{"compound": "hcp Ir", "space_group": "P63/mmc", "system": "+2% biaxial strain in the (0001) plane, other dimensions held", "method": "LAK", "calculated band gap [eV]": 0.0, "measured": "unstrained Ir (phase not stated): band gap = 0 eV (metallic, no gap)"}
{"compound": "η2-AlCu", "space_group": "C2/m", "system": "-2.4% biaxial strain in the (100) plane", "method": "AM05", "calculated band gap [eV]": 0.0, "measured": "unstrained AlCu (C2/m): band gap = 0 eV (metallic, no gap)"}
{"compound": "w-aluminum nitride", "method": "LDA", "calculated band gap [eV]": 4.2, "measured": "band gap = 6.1 eV (direct)"}
{"compound": "SnGeSe2", "system": "isolated sheet", "method": "HSE06", "remark": "doubtful: the k-points may have missed a band edge, or a crossing of bands", "calculated band gap [eV]": 1.5}
{"compound": "InAlAsBi", "space_group": "Pmm2, no. 25", "system": "+3.6% [010]/[001] shear strain", "method": "r²SCAN", "calculated band gap [eV]": 0.0}
{"compound": "CdMgSn2O6", "space_group": "R3, no. 146", "system": "(11-20)-plane biaxial strain: -2.4%", "method": "HSE06", "calculated band gap [eV]": 3.3}
{"compound": "α-quartz silica", "space_group": "P3221, no. 154", "method": "HSE06@PBE", "calculated band gap [eV]": 7.5, "measured": "band gap = 8.9 eV (hexagonal, direct)"}
{"compound": "Mn3AgN", "space_group": "P-4m2, no. 115", "method": "vdW-DF-cx", "calculated band gap [eV]": 0.0}
{"compound": "Ta5Nb3C8", "space_group": "R3m, no. 160", "system": "+1.5% strain along [0001], no Poisson relaxation", "method": "GGA-PBE", "calculated band gap [eV]": 0.0}
{"compound": "Tl2ZnZrS4", "space_group": "C2/m, no. 12", "system": "(001)-plane biaxial strain: +3%", "method": "GGA-PBEsol", "calculated band gap [eV]": 0.8}
{"compound": "BaPbOS", "space_group": "R3m", "system": "+2% uniaxial strain along [0001]", "method": "HSE06@PBE", "calculated band gap [eV]": 2.8}
{"compound": "PbSnPF", "space_group": "Amm2", "system": "at 1 GPa", "method": "PW91", "calculated band gap [eV]": 0.0}